At the HSE06 level, the point defect W_Sc in 2H-ScCuO₂ [P6₃/mmc] (12.5% W) shows a calculated maximum bandgap in the neighbourhood of the Fermi energy of 1.965 eV, a calculated energy separation between the highest filled and lowest empty states of 1.965 eV, a cell spin magnetic moment of 3 μ_B and a largest local spin magnetic moment μ_spin of 2.259 μ_B. In experiments on undoped ScCuO2 (phase not stated), the optical gap is 3.3 eV.
According to r2SCAN+D3(BJ), a sheet of C3NH5Br [P-1] (2 layers) has a cleavage energy of 0.3 J/m².
According to PBEsol, PdPt₃Ge₂ [Pmc2₁] has a Debye temperature derived from elastic moduli of 201.9 K.
At the PBEsol level, the point defect Sn_Mn (4-fold site) in cubic quadruple perovskite LaMn₇O₁₂ (1 in 14) shows a D(E) averaged from about 0.4 eV below to about 0.4 eV above EF of 0.419 states/eV per atom, a spin polarization P close to the Fermi level of -17.83 %, a cell spin magnetic moment of 50.15 μ_B and a largest local spin magnetic moment μ_spin of 3.571 μ_B.
According to PET-OMat-S (machine-learned potential), Co₂Pd₃Si₁₀ [Immm] has a volume per atom of 15 Å³ per atom.
At the HISS level, the (110) surface of Sr2MgBi2 [Cmc21] (4.7 Å film) shows a calculated direct gap Eg,dir of 1.587 eV.
According to rVV10, the point defect Nb_W (next to 6 Te) in ordered WS₀.₅Te₁.₅ [P-3m1] (25% Nb) (remark: doubtful: the moment doesn't fit the electron count, so bands are partly filled on this k-mesh) has a cell spin magnetic moment of 0.758 μ_B and a largest local spin magnetic moment μ_spin of 0.364 μ_B.
At the HSE06 level, the point defect Zn_In in Pd₉In₂Sb [P4/mmm] (1 in 8) shows a D(E) averaged from about 0.4 eV below to about 0.4 eV above EF of 0.392 states/eV per atom.